Computed values

r2SCAN run on Mn at the coincidence boundary between Mo (110) and Ru (0001), one solute atom per 1.05 nm², with Ru strained 3% and 0.9% to fit a 15:16 surface-cell match at 24.7° rotation (remark: not checked against measurements; an idealized interface, with no sites tried inside the Ru) finished: free-surface segregation energy from a substitutional site in bulk Mo (negative if bound) (solute on the Ru fracture surface) = -0.45 eV